Calculated properties

GaAlB₂N₄ (P6̄m2) was studied in PBE0@PBE, where its theoretical Eg^dir equals 4.521 eV.
AgCuO₄ (Amm2) was studied in MACE-MPA-0 (machine-learned potential) (remark: doubtful: it relaxed to a cell whose proportions differ from the given one's by over 8%), where its V/N equals 12.2 Å³ per atom.
CsH₂AsO₄ (P2₁/m) (+1% uniaxial strain along [100], other dimensions held) was studied in PBE, where its theoretical band gap Eg equals 3.76 eV.
LaLuAl₂O₆ (I4̄2m) was studied in PBE, where its density equals 7.271 g/cm^3, its average nearest-neighbor distance equals 2.002 Å, its unit-cell parameter a equals 5.293 Å, its c-axis length equals 7.563 Å and its Lu-site bond length averaged over the 4 nearest neighbours equals 2.281 Å.